First-principles data

PET-MAD-S 1.6 (machine-learned potential) run on (110) MoWNbTa surface (F-43m), slab thickness = 6.8 Å finished: surface energy γ = 2.8 J/m^2
optB88-vdW run on (110) BiAlPt2Zr2 surface (I-42d), slab thickness = 4.5 Å (remark: doubtful: it includes the strain energy of another functional's geometry) finished: surface energy γ = 1.7 J/m^2
PBEsol+SOC run on FePd6Zn5 (C2/m), (100) surface, 6.5 Å film (remark: doubtful: it includes the strain energy of another functional's geometry) finished: surface energy γ = 1.4 J/m^2
PBEsol run on (100) SnV2 surface (I4/mmm), slab thickness = 4.8 Å finished: surface energy γ = 2.2 J/m^2